{"formula": "F6MoTl", "sg": "R-3, no. 148", "xc": "HSE06", "magnetization M [μ_B/atom]": 0.12}
{"formula": "Ga2Ir3Sr", "sg": "P6/mmm, no. 191", "xc": "r2SCAN+rVV10", "remark": "doubtful: it includes the strain energy of another functional's geometry", "formation energy from the elements [eV per atom]": -0.56}
{"formula": "CdHg3Se8Zn4", "sg": "P3m1, no. 156", "xc": "SevenNet-0 (machine-learned potential)", "average volume per atom [Å3/atom]": 27.0}
{"formula": "CoInMn2", "sg": "F-43m, no. 216", "case": "+3.6% biaxial strain in the (001) plane", "xc": "PET-OMat-S (machine-learned potential)", "average volume per atom [Å3/atom]": 14.6}
{"formula": "O2Si", "sg": "P2_1/c, no. 14", "xc": "r2SCAN", "directional harmonic mean hole mass ⟨1/m_h*⟩⁻¹ [m_0]": 3.053}
{"formula": "Al3AsGa5N7", "sg": "P3m1, no. 156", "xc": "LDA", "density of states within about 0.4 eV of the Fermi energy [states/eV per atom]": 0.088}
{"formula": "Cu2O10P2U", "sg": "C2/m, no. 12", "case": "+2% biaxial strain in the (010) plane", "xc": "PBEsol+SOC", "magnetization M [μ_B/atom]": 0.00}
{"formula": "Cr2Ta3W3", "sg": "Immm, no. 71", "xc": "HSE06", "density of states within about 0.2 eV of the Fermi energy [states/eV per atom]": 0.425}